DFT results

the study of adsorption in HSE06+D4 (starting from r²SCAN's structures) predicts that the tetragonal NiZnGeO₄ (001) surface (P4₁22) has a HSE06-D4 adsorption energy of OH of 1.02 eV.
the study of adsorption in HSE06+D4 (starting from r²SCAN's structures) predicts that the ilmenite-type cadmium metatitanate (0001) surface has a HSE06-D4 adsorption energy of OH of 2.16 eV.
the study of adsorption in HSE06+D4 (starting from r²SCAN's structures) predicts that the (0001) surface of ilmenite-type ZnSnO3 (R-3) has a HSE06-D4 adsorption energy of OH of 2.32 eV.
the study of adsorption in HSE06+D4 (starting from r²SCAN's structures) gives the α-copper(I) gallium oxide (011̄2) surface a HSE06-D4 adsorption energy of OH of 0.96 eV.
the study of adsorption in HSE06+D4 (starting from r²SCAN's structures) gives the tetragonal Pd₄Se (112) surface (P4̄2₁c) (remark: on one of two sides that nearly tie) a HSE06-D4 adsorption energy of OH of 0.25 eV and a HSE06-D4 adsorption energy of O relative to that of OH of 1.39 eV.
the study of adsorption in HSE06+D4 (starting from r²SCAN's structures) gives the (101) surface of Al2TeO6 (P42/mnm) a HSE06-D4 adsorption energy of OH of 1.81 eV.
the study of adsorption in HSE06+D4 (starting from r²SCAN's structures) gives the (100) face of orthorhombic lanthanum lutetium oxide (LaLuO₃) (Pnma) a HSE06-D4 adsorption energy of OH of 0.79 eV.
the study of adsorption in HSE06+D4 (starting from r²SCAN's structures) predicts that the magnesium aluminium oxide spinel (100) surface has a HSE06-D4 adsorption energy of OH of 1.90 eV.
the study of adsorption in HSE06+D4 (starting from r²SCAN's structures) gives the monoclinic Ti₂Sc₂O₇ (111) surface (C2/m) a HSE06-D4 adsorption energy of OH of 1.531 eV.
the study of adsorption in HSE06+D4 (starting from r²SCAN's structures) predicts that the (10-12) surface of Mg2ZnO3 (P-3m1) has a HSE06-D4 adsorption energy of OH of 2.02 eV.
the study of adsorption in HSE06+D4 (starting from r²SCAN+rVV10's structures) gives the (0001) surface of In3Se4 (R-3m) a HSE06-D4 adsorption energy of OH of 0.93 eV.
the study of adsorption in HSE06+D4 (starting from r²SCAN's structures) gives the monoclinic MnBO₃ (101̄) surface (C2/c) a HSE06-D4 adsorption energy of OH of 1.55 eV.